orthorhombic LuCrO₃ by r2SCAN+U -> VB1–VB2 splitting in the spin channel of the VBM 0.00 eV